DFT results

Task: estimate the ωB97M-V//ωB97X-D3(BJ) result for the product complex of the gas-phase ligand exchange GeH2Cl2 + AlH3 → GeH3Cl + AlH2Cl (singlet) (remark: not checked against measurements).
Answer: enthalpy at 298 K relative to the separated reactants -141.9 kJ/mol

Task: estimate the r2SCAN on r2SCAN+rVV10 geometries result for a B atom (in BH4; bonded to 4 H, and to Hf of the surface) of reacted B2H6 (split into BH2 (on Hf and O) and BH4 (on Hf)) on clean (001)-oriented monoclinic HfO<sub>2</sub> surface (coverage 0.95 per nm²) (remark: the surface is metastable, as it has a lower form; other products may be lower).
Answer: Bader charge of B (ground state) 1.70 e, Bader charge of B (with the core hole, counting its charge) -0.19 e and adsorbate's gain of Bader electrons with the core hole (which overstates the charge transfer) 0.24

Task: estimate the r2SCAN+rVV10 result for Zn_5 adsorbed on pristine rutile TiO<sub>2</sub>(110) (lowest form found, unreacted with the surface) (remark: this method missed its lab check; depends on the slab's thickness; the flat form isn't level).
Answer: binding energy per atom against isolated adatoms (positive if bound) 0.64 eV, energy to detach one atom as an isolated adatom 0.35 eV, energy per atom relative to the bulk metal 0.65 eV, binding energy per atom against free atoms (positive if bound) 1.03 eV and energy to split into adsorbed clusters of 3 and 2 atoms 0.03 eV

Q: What does HSE06 at r2SCAN's lattice give for the (Ga<sub>Zr</sub> + N<sub>O</sub>) complex in m-zirconia (charge +3, at a 3-fold site of O, C1 symmetry, local vibrational mode: the 2nd highest of 2, mainly a stretch of O-N) (remark: its lab check passed, but had no case like this)?
A: The harmonic wavenumber is 1095 cm-1.

Task: estimate the HSE06 on r2SCAN+rVV10 geometries result for zincblende AlN with 25% Y cation substitution (stress-free, one quasi-random Al36Y12N48 cell) (remark: not checked against measurements).
Answer: energy relative to the wurtzite phase 20.6 meV per formula unit

Q: What does r2SCAN give for a Ga atom (bonded to 4 O; 3.91 Å from the defect) at an O vacancy (charge 0; the missing O was bonded to 1 In and 2 Ga; nearest metals Ga at 1.4 Å, In at 1.9 Å, Ga at 2.2 Å, In at 3.6 Å and Ga at 3.7 Å) in amorphous In-Ga-O with In:Ga = 1:1 (remark: not checked against measurements; a learned potential made the glass; with the core hole its sign may differ)?
A: The initial-state Ga 1s binding-energy shift (relative to its element's mean in the defect-free film) is 0.13 eV and the initial-state Ga 1s binding-energy shift (relative to the same atom without the defect) is -0.10 eV.

Q: What does DD-RSH-CAM give for an Au<sub>i</sub> center in cubic boron arsenide (space group F-43m, cubic) (remark: a lower state may be missing; this method missed its lab check)?
A: The highest stable charge is 1 e and the lowest stable charge is -1 e.

Q: What does HSE06 on r2SCAN+rVV10 geometries give for a bilayer of α-In2Se3-type Al2Te3 (fourfold side down) in AbBcA BaAcB stacking (sites lettered from the bottom, anions in capitals) (remark: not checked against measurements; rough, as the gap is nearly or fully closed)?
A: The valence band maximum relative to the vacuum above (at 0.26 of the way from Γ to M) is -6.035 eV, the share of the valence band maximum on layer 1 from the bottom is 0.00 %, the share of the valence band maximum on layer 2 from the bottom is 100 %, the conduction band minimum relative to the vacuum above (at 0.96 of the way from Γ to M) is -5.954 eV, the share of the conduction band minimum on layer 1 from the bottom is 98 % and the share of the conduction band minimum on layer 2 from the bottom is 2 %.